DFT results

Calculations on the (Al_Zr–Va_O) defect complex in m-ZrO2 (charge 0, spin 1/2, on the O site with 3 Zr at a mean 2.09 Å, about C1 symmetry, nucleus: Zr with 6 O at 2.04 to 2.26 Å, with the most spin) with DD-PBE0 on HSE06 geometries (remark: hardly checked against measurements for such a metal; the orbital term is left out, and may be large; the isotropic part lacks core polarization) yield an axial ⁹¹Zr hyperfine coupling b (A∥ = a + 2b) of -15.2 MHz.